Compound, Case, Functional, Remark, Result
a free-standing (100) film of 8 cation layers cut from tetragonal (P42/nmc) HfO2, "indexed on a 3.6 × 3.6 × 5.2 Å cell, with 1 × (O replaced by NH) on each face per 37 Å² cell", r2SCAN+rVV10, "not checked against measurements; the film left that phase as it relaxed, and what it became depends on the search", ⟨dM–NH⟩ for surface μ_3-NH 2.25 angstrom; mean net Bader charge of NH bridging 3 cations at the surface -1.20 e; mean d(M–O_3c) at the surface 2.12 angstrom; average q_Bader of surface O bound to 3 cations -1.32 e
vacuum-separated Hf0.5Zr0.5O2 (-111) slab containing 5 cation layers and constructed from the monoclinic structure (space group P21/c), "alternately stacked Hf and Zr planes, NH replacing O at a coverage of 4 per 44 Å² cell on each face", r2SCAN+rVV10, not checked against measurements; sensitive to the arrangement of H, average cation–NH bond length for NH coordinated to 3 cations on the lower-vacuum-level face 2.26 angstrom; avg. Bader charge of 3-fold cation-coordinated NH on the slab face with lower E_vac -1.25 e; average cation–NH2 bond length for NH2 coordinated to 2 cations on the lower-vacuum-level face 2.29 angstrom; avg. Bader charge of 2-fold cation-coordinated NH2 on the slab face with lower E_vac -0.64 e; mean bond length of oxygen with 3 cation neighbours on the face of lower vacuum level E_vac 2.11 angstrom; mean Bader charge on O atoms coordinated by 3 cations on the lower-vacuum-level face -1.33 e